free-standing (101) slab of polar orthorhombic (Pca21) HfO2 with 8 cation layers, polar axis ∥ c, biaxial strain ε = +3%, 1 × (OH⁻ on the +P face, H⁺ on the −P face) added per 39 Å² surface cell by one-shot HSE06 on r2SCAN+rVV10 orbitals and geometries (remark: this method missed its lab check; sensitive to the arrangement of H; the k-mesh can miss a band edge) -> depth of the bulk valence band maximum below the vacuum level of the positive polar face 8.36 eV, ionization energy (IE) from the bulk VBM at the face with negative polarization charge 6.61 eV
free-standing (100) slab of polar orthorhombic (Pca21) Hf0.5Zr0.5O2 with 5 cation layers, polar axis along c, alternating Hf and Zr planes, clean surfaces by one-shot HSE06 on r2SCAN+rVV10 orbitals and geometries (remark: not checked against measurements; the k-mesh can miss a band edge) -> ionisation energy E_I on the P+ side 8.23 eV, ionisation potential at the negatively polarised face 8.36 eV, EA of the positively polarized surface 3.03 eV, χ (P⁻ surface) 3.16 eV, computed energy gap (counting any surface states) 5.2 eV
a free-standing (110) film of 7 cation layers cut from tetragonal (P42/nmc) ZrO2, indexed on a 3.6 × 3.6 × 5.2 Å cell, bare by one-shot HSE06 on r2SCAN+rVV10 orbitals and geometries (remark: this method missed its lab check; it may have no barrier to the lower form; only metastable; the k-mesh can miss a band edge) -> ionisation potential from the bulk valence band maximum averaged over the two faces 8.82 eV